Task: estimate the DD-PBE0 on HSE06 geometries result for a vacant O site neighboring O-site F (Va_O–F_O) in cubic yttrium oxide (charge 0, spin 1/2, about C1 symmetry, nucleus: Y with 5 O at 2.27 to 2.32 Å, 4.05 Å from the atom with the most spin) (remark: hardly checked against measurements for such a metal; the orbital term is left out, and may be large; the isotropic part lacks core polarization).
Answer: isotropic ⁸⁹Y hyperfine coupling a -42.4 MHz and axial ⁸⁹Y hyperfine coupling b (A∥ = a + 2b) -2.44 MHz